Calculated properties

Formula, System, Functional, Remark, Result
bare W(110) slab, "reaction MoOCl4 → MoOCl3* + Cl* at a full inhibitor layer of acetylacetone (enol) (bound by Hacac → C5H7O2* + ½ H2; 2.7 per nm²), less one molecule per cell,, 1.48 nm² cell", r2SCAN+rVV10, -, length of the reacting Mo–Cl bond in the transition-state structure 2.59 Å; length of the reacting Mo–W bond in the transition-state structure 3.10 Å; length of the reacting Cl–W bond in the transition-state structure 2.53 Å
bare Cu(111), "reaction MoCl5 → MoCl4* + Cl* at a full inhibitor layer of acetic acid (bound by AcOH → C2H3O2* + ½ H2; 6.7 per nm²), 1.48 nm² cell", r2SCAN+rVV10, "the inhibitors move aside, over an unknown barrier", length of the reacting Mo–Cl bond in the transition-state structure 2.64 Å; length of the reacting Cl–Cu bond in the transition-state structure 2.83 Å
bare Mo(110) slab, "reaction MoO2Cl2 → MoO2Cl* + Cl* at a full inhibitor layer of trimethoxy(phenyl)silane (bound by SiPh(OMe)3 → SiC9H13O3* + ½ H2; 1.3 per nm²), 1.54 nm² cell", r2SCAN+rVV10, an unconfirmed saddle, shorter active Mo-Cl distance in the transition state 2.54 Å; larger reactive Mo-Cl separation at the transition state 2.81 Å
TiN(100) (clean surface), "reaction MoCl5 → MoCl4* + Cl* at a full inhibitor layer of ethanol (bound by EtOH → C2H5O* + ½ H2; 6.7 per nm²), 1.78 nm² cell", r2SCAN+rVV10, an unconfirmed saddle, length of the reacting Mo–Cl bond in the transition-state structure 2.79 Å; length of the reacting Cl–Ti bond in the transition-state structure 2.47 Å
bare Pt(111) slab, "reaction MoO2Cl2 → MoO2Cl* + Cl* at a full inhibitor layer of acetylacetone (enol) (bound by Hacac → C5H7O2* + ½ H2; 2.4 per nm²), less one molecule per cell,, 1.67 nm² cell", r2SCAN+rVV10, -, length of the reacting Mo–Cl bond in the transition-state structure 3.00 Å; length of the reacting Mo–Pt bond in the transition-state structure 2.47 Å; length of the reacting Cl–Pt bond in the transition-state structure 2.32 Å
bare C54-phase TiSi2(001), "reaction MoCl5 → MoCl4* + Cl* at a full inhibitor layer of butylphosphonic acid (bound by BuPO3H2 → PC4H10O3* + H*; 3.8 per nm²), less one molecule per cell,, 1.57 nm² cell", r2SCAN+rVV10, an unconfirmed saddle; other bonds change too; the slab has a lower form, length of the reacting Mo–Cl bond in the transition-state structure 3.31 Å; length of the reacting Mo–Si bond in the transition-state structure 2.60 Å; length of the reacting Cl–Si bond in the transition-state structure 2.22 Å
bare Co(0001), "reaction MoO2Cl2 → MoO2Cl* + Cl* at a full inhibitor layer of acetic acid (bound by AcOH → C2H3O2* + ½ H2; 6.8 per nm²), less one molecule per cell,, 1.47 nm² cell", r2SCAN+rVV10, "the inhibitors move aside, over an unknown barrier", length of the reacting Mo–Cl bond in the transition-state structure 2.74 Å; length of the reacting Mo–Co bond in the transition-state structure 3.05 Å; length of the reacting Cl–Co bond in the transition-state structure 2.44 Å